DFT results

Compound; Space group; Case; Theory; Remark; Result; lab value
cubic CsPbBr3; Pm-3m; +1.5% uniaxial strain along [110]; PBEsol; doubtful: the result may have an error that comes from the set-up or the analysis; effective mass of electrons 0.20 m_0; -
TiZr₂HfO₈; No. 82; +2% uniaxial strain along [110]; HSE06; -; calculated direct gap E_g,dir 5.124 eV; -
GeSi₂; No. 8; +1.6% uniaxial strain along [010], other dimensions held; PBE; -; "nearest-neighbor distance averaged over all atoms 2.388 Å; shortest Ge nearest-neighbour distance 2.428 Å; d_max from Ge to its first coordination shell 2.497 Å"; -
FeCo; No. 65; at 6 GPa; PBEsol; -; "a-axis lattice constant 2.752 Å; b lattice parameter 3.941 Å; cell parameter along the c axis 3.909 Å; density 8.991 g/cm³; nearest-neighbor distance averaged over all atoms 2.390 Å; shortest Fe nearest-neighbour distance 2.390 Å"; FeCo (phase not stated) at ambient pressure: density = 8.3 g/cm³ (Permendur, nominal 50% Co)
perovskite CdCsF₃; -; +2% uniaxial strain along [110]; r2SCAN; without LO-TO splitting; highest optical phonon frequency at Γ 393 cm-1; -
Ta₂O₅; No. 65; -1.2% biaxial strain in the (010) plane; PBEsol; -; "a-axis lattice constant 3.799 Å; b lattice parameter 13.12 Å; cell parameter along the c axis 3.819 Å; density 7.710 g/cm³; nearest-neighbor distance averaged over all atoms 1.926 Å; shortest O nearest-neighbour distance 1.905 Å"; unstrained Ta2O5 (rhombic): density = 8.2 g/cm³
FeSr₂TeO₆; No. 87; -; PBEsol; -; net magnetization 0.4 μB per atom; -
TaScO₄; No. 119; -; r2SCAN; -; effective mass of electrons 0.52 m_0; -
ZnSnSe₂; No. 99; -; rev-vdW-DF2; -; formation enthalpy -0.3 eV atom⁻¹; -
Al₂LuLaO₆; No. 121; at 3 GPa; PBE; -; "a-axis lattice constant 5.274 Å; cell parameter along the c axis 7.552 Å; density 7.332 g/cm³; nearest-neighbor distance averaged over all atoms 1.998 Å; shortest O nearest-neighbour distance 1.888 Å; d_max from O to its first coordination shell 1.912 Å"; -
SnSiO₄; No. 65; -; HSEsol; -; calculated band gap 4.0 eV; -
HfTiSe4; -; sheet, on the lattice of HfZrSe4; LDA; -; CBM depth below vacuum 5.6 eV; -
SnCoCuAu; No. 156; -; PET-OMat-S (machine-learned potential); -; lowest q = 0 optical phonon frequency ν_opt (minus sign if imaginary) 98.10 cm-1; -
WIr3O8; R-3; +1.2% biaxial strain in the (0001) plane; PBEsol; -; cell volume per atom 10 Å3/atom; -
Zn₃HgSe₂Te₂; No. 25; -; PBEsol; doubtful: the gap is so narrow that the bands may be inverted; directionally averaged hole effective mass (harmonic mean) 0.083 m_0; -
Pb2NbTiO6; P4/mmm; -; PET-OMat-S (machine-learned potential); -; cell volume per atom 13 Å3/atom; -
LuB₆; No. 221; -; LDA; -; B_0 188 GPa; -
anatase HfO₂; -; -; GW (G0W0 from PBE); -; calculated direct gap E_g,dir 6.572 eV; HfO2 (phase not stated): smallest direct gap = 5.9 eV
Si3Ge5; P-43m; +0.5% biaxial strain in the (001) plane; Tersoff (force field); -; "E_strained − E_unstrained 0.516 meV per atom; half-trace of the in-plane stress tensor (compression negative) 0.760 GPa"; -
AlYN₂; No. 123; -; PET-MAD-S 1.6 (machine-learned potential); -; lowest q = 0 optical phonon frequency ν_opt (minus sign if imaginary) -325.9 cm-1; -
TaScBa₂O₆; No. 123; -; r2SCAN; -; cell volume per atom 14 Å3/atom; -
wurtzite InSb; No. 186; +1.5% uniaxial strain along [1-100]; r2SCAN; doubtful: the gap is so narrow that the bands may be crossed or inverted; calculated direct gap E_g,dir 0.028 eV; unstrained InSb (cubic, F-43m): band gap = 0.18 eV (300 K)
AlInGa₂P₄; No. 156; P3m1 order with 30% unlike pairs; PBE+D4; doubtful: it includes the strain energy of another functional's geometry; formation enthalpy -0.4 eV atom⁻¹; -
CoCu2Ti; P4mm; -; PET-OMat-S (machine-learned potential); -; B_0 148 GPa; -